pristine GaN(10-10), recoil ejection of N from the surface, kick along the outward normal to the N atom, which has 4 N-Ga bonds to the surface and lies 0.91 Å below the highest atom, 0.99 nm² cell at 0 K, one trajectory after a recoil of 9.16 eV by r2SCAN molecular dynamics -> displacement of N along the outward surface normal after 4.89 fs 0.54 Å, displacement of N along the outward surface normal after 10.14 fs 1.07 Å, displacement of N along the outward surface normal after 14.96 fs 1.51 Å, displacement of N along the outward surface normal after 21.94 fs 2.04 Å, displacement of N along the outward surface normal after 30.68 fs 2.56 Å, displacement of N along the outward surface normal after 42.5 fs 3.08 Å
rearranged a-Si3N4 slab with NH2 and NH species, recoil ejection of N from the surface, kick along the outward normal to the N atom, which has 3 N-Si bonds to the surface and lies 2.80 Å below the highest atom, 1.16 nm² cell at 0 K, one trajectory after a recoil of 11.79 eV by r2SCAN molecular dynamics (remark: a learned potential made the glass) -> displacement of N along the outward surface normal after 4.35 fs 0.54 Å, displacement of N along the outward surface normal after 9.57 fs 1.06 Å, displacement of N along the outward surface normal after 17.35 fs 1.57 Å, displacement of N along the outward surface normal after 27.85 fs 2.03 Å, displacement of N along the outward surface normal after 41.35 fs 2.51 Å, displacement of N along the outward surface normal after 57.85 fs 3.03 Å